| Compound | Space group | System | Functional | Result | experimental value |
|---|---|---|---|---|---|
| Sc2Ni2Sn | Cmmm | - | r²SCAN | formation energy -0.59 eV per atom | - |
| mullite-type Al<sub>5</sub>O<sub>6</sub>(BO<sub>3</sub>) | - | - | r²SCAN | modulus of rigidity 84 GPa; E 218 GPa | shear modulus = 85 GPa (ceramic, 99% dense), Young's modulus = 214 GPa (ceramic, 99% dense) |
| MgTi<sub>5</sub>N<sub>6</sub> | C2/m | - | r²SCAN | modulus of rigidity 201 GPa; E 485 GPa | - |
| (01-15)-oriented Rb<sub>2</sub>Pb(SeO<sub>3</sub>)<sub>2</sub> surface | R-3m | - | r²SCAN+rVV10 | surface energy σ 0.28 J/m^2 | - |
| Mn<sub>5</sub>FeCo<sub>6</sub> | Cmmm | - | r²SCAN | formation energy -0.12 eV per atom | - |
| V<sub>2</sub>GaSn<sub>2</sub> | Cmce | - | r²SCAN | mass density 7.62 g/cm^3; signed distance to the hull of all other phases (positive above) 31 meV per atom; E<sub>coh</sub> 3.88 eV per atom; total density of states (TDOS) at E<sub>F</sub> 0.30 per eV per atom | - |
| Co<sub>3</sub>Ni<sub>13</sub> | Amm2 | - | r²SCAN+DMFT at 600 K with a fixed double counting, paramagnetic | DMFT bandgap E<sub>g</sub> in the PM phase 0.0 eV; largest equal-time local moment ⟨m_z²⟩^(1/2) from dynamical mean-field theory (DMFT) 1.65 Bohr magnetons; maximum persistent local moment μ<sub>loc</sub> (one Cartesian component, paramagnetic DMFT) 1.01 Bohr magnetons | - |
| fluorite CdF<sub>2</sub> | - | - | CAM-B3LYP | calculated CAM-B3LYP band gap 8.38 eV | band gap = 8.0 eV (approximate value) |
| Mg2SeS | R3m | - | r²SCAN | modulus of rigidity 19 GPa; E 52 GPa | - |
| CuAuAl<sub>2</sub>S<sub>4</sub> | I-42m | - | derived from DFT (r²SCAN) | r2SCAN mean-field band gap underlying one-shot GW 1.40 eV | - |
| KMgBi | P4/nmm | compare: elements | RPBE | GGA-RPBE atomic volume 36.34 Å³/atom; RPBE formation energy -0.478 eV per atom | - |
| InTeS | P2<sub>1</sub>/c | - | r²SCAN+rVV10 | mean atomic volume 27.6 Å³/atom | - |
| Ti<sub>2</sub>NbZn | P4/mmm | - | r²SCAN | mean atomic volume 16.8 Å³/atom | - |
| Ba<sub>2</sub>In<sub>7</sub> | P-3m1 | - | r²SCAN | mean atomic volume 30.0 Å³/atom | - |
| Mn<sub>2</sub>Ga<sub>3</sub> | P-3m1 | double counting: fixed, bands: r2scan, kelvin: 600 | r²SCAN+DMFT at 600 K with a fixed double counting | magnetic-ion contribution to the states at the poorer edge of the DMFT gap (0 if there is no gap or a wide band sets it) 0.00 %; average long-lived magnetic moment of the Mn atoms from DMFT 2.70 Bohr magnetons | - |
| BeAl2SiN4 | I-4 | - | r²SCAN | mean atomic volume 9.4 Å³/atom | - |
| (100)-oriented AgAlGeSe<sub>4</sub> surface | I-4 | - | r²SCAN | surface energy σ 0.59 J/m^2 | - |
| Ag<sub>4</sub>HfTe<sub>4</sub> | I-42m | - | r²SCAN | modulus of rigidity 14 GPa; E 37 GPa | - |
| BeGeN2 | Pna21 | (110) surface | r²SCAN+rVV10 | surface energy σ 2.35 J/m^2 | - |
| BaRu<sub>2</sub>O<sub>6</sub> | P-31m | - | r²SCAN | formation energy -1.68 eV per atom | - |
| AgZn<sub>2</sub>AlS<sub>4</sub> | I-4 | - | AFQMC on the volume (with the RPA's size correction) | V<sub>AFQMC</sub> 20.41 Å³/atom; AFQMC volume correction 0.2 %; B<sub>AFQMC</sub> 80.3 GPa | - |
| Hf<sub>2</sub>Zr<sub>3</sub>In<sub>3</sub> | Immm | - | r²SCAN | mean atomic volume 22.1 Å³/atom | - |
| (100)-oriented CoGa<sub>2</sub> surface | P4/mmm | spin-unpolarized | r²SCAN+rVV10 | workfunction 4.45 eV | - |
| Ba<sub>5</sub>Ru<sub>2</sub>O<sub>10</sub> | P6<sub>3</sub>/mmc | - | HSE06 | calculated E<sub>gap</sub> 2.34 eV | - |